crystal & system & method & remark & result \\
\hline
germanium-doped GaAs (F-43m) with a dopant concentration of 8.1×10²⁰ atoms/cm³ (3.7% of the gallium replaced) & periodic neutral impurities, r2SCAN lattice of the undoped host, spin-orbit coupling neglected & TASK on r2SCAN geometries & not checked against measurements; its carriers are neither clearly free nor bound & ΔEV on doping (host-core aligned) -0.033 eV; Bloch character retained by the valence band edge 100 %; Ge character at the top of the valence band 0.6 % \\
carbon-doped SiGe (F-43m) with a dopant concentration of 3.7×10²⁰ atoms/cm³ (1.56% of the germanium replaced) & ordered-alloy model without spin-orbit coupling, periodic arrangement of neutral dopant atoms, undoped bulk r2SCAN cell dimensions & TASK on r2SCAN geometries & not checked against measurements & ΔEV on doping (host-core aligned) -0.008 eV; Bloch character retained by the valence band edge 98 %; C character at the top of the valence band 0.5 %; shift of the conduction band minimum on doping, referenced to the host atomic cores -0.040 eV; Bloch character retained by the conduction band edge 87 %; proportion of the CBM wavefunction residing on C 1.5 % \\
ZnO (P63mc) with Sn on 6.25% of the Zn sites (2.6×10²¹ cm⁻³) & periodic array of neutral dopants, at the undoped r2SCAN lattice, no spin-orbit coupling & LAK on r2SCAN geometries & not checked against measurements & ΔEV on doping (host-core aligned) 0.073 eV; Bloch character retained by the valence band edge 74 %; Sn character at the top of the valence band 0.0 % \\
β-Ga2O3 (C2/m) with Cl on 5.56% of the O sites (3.2×10²¹ cm⁻³) & periodic array of neutral dopants, site beside 3 Ga (1 of them tetrahedral), at the undoped r2SCAN lattice, no spin-orbit coupling & TASK on r2SCAN geometries & not checked against measurements & ΔEV on doping (host-core aligned) 0.013 eV; Bloch character retained by the valence band edge 87 %; Cl character at the top of the valence band 6.7 %; shift of the conduction band minimum on doping, referenced to the host atomic cores -0.105 eV; Bloch character retained by the conduction band edge 94 %; proportion of the CBM wavefunction residing on Cl 1.9 % \\